DFT results

crystal & space group & system & theory & ionization energy [eV] \\
\hline
Pb5S4Te & C2/m & (010) surface, 8.6 Å film & DFT (PBE) & 4.72 \\
LiNbO3-type MgSiO₃ & - & (112̄0) facet, 7.3 Å thick film & DFT (PBE) & 6.67 \\
Sn₂SiGe₃ & Cm, #8 & (010) facet, 4.2 Å layer with hydrogen surface passivation & PBEsol+D3(BJ) & 4.89 \\
Sc2AlN3 & P-3m1 & (10-10) surface, 10.7 Å film & DFT (PBEsol) & 3.97 \\